Computed values

* CeCo2Ge2 (I4/mmm): DFT-r2SCAN magnetic moment per atom 0.2 μ_B/atom
* Cr3Nb(PO4)6 (R3): r²SCAN+U magnetic moment per atom 0.1 μ_B/atom
* Ta5S8 (P63/mmc): DFT-r2SCAN magnetic moment per atom 0.1 μ_B/atom
* monoclinic Am5Ta2O12 (C2/m): DFT-r2SCAN magnetic moment per atom 1.6 μ_B/atom
* triclinic Co2PuCl8 (P-1): r²SCAN+U+rVV10 magnetic moment per atom 0.4 μ_B/atom
* MgNiI4 (P2/m): r²SCAN+U+rVV10 magnetic moment per atom 0.0 μ_B/atom
* Ca2LaFe3O8 (Pmc21): r²SCAN+U magnetic moment per atom 0.0 μ_B/atom
* rhombohedral NaAgMn2Cl6 (R3): r²SCAN+U magnetic moment per atom 0.0 μ_B/atom
* orthorhombic Ce(NH3)6(BH4)3 (P2_12_12): r²SCAN+rVV10 magnetic moment per atom 0.0 μ_B/atom
* monoclinic YSc6Zr3 (P2_1/m): DFT-r2SCAN magnetic moment per atom 0.0 μ_B/atom
* orthorhombic Ta6CrRu5 (Cmmm): DFT-r2SCAN magnetic moment per atom 0.1 μ_B/atom
* monoclinic Tl2MnBr5 (Cm): r²SCAN+U+rVV10 magnetic moment per atom 0.5 μ_B/atom